Simulation summary

2-MnP₄, (010) biaxial strain, ε = -2% by MACE-MPA-0+D3(BJ) (machine-learned potential) -> softest optical mode frequency at q = 0 (negative if unstable) 101.2 cm-1
Be4MgSe4Te (space group Imm2) by DFT-r2SCAN -> softest optical mode frequency at q = 0 (negative if unstable) 54.85 cm-1